First-principles data

formula; symmetry; functional; remark; result
tetragonal TaCs2SI5; I4mm; r2SCAN+rVV10+SOC; doubtful; me* 0.88 m₀
tetragonal hafnium thorium chloride (HfThCl8); I-4m2; DFT-HSE06; -; atomic volume 25.4 Å³/atom